DFT results

* Ca2MgScSe4 (P2/m): DFT (r2SCAN) 3d-projected local density of states at the Fermi level per eV per calcium atom 0.28, 3d-projected local density of states at the Fermi level per eV per scandium atom 1.76, 4p-projected local density of states at the Fermi level per eV per selenium atom 0.034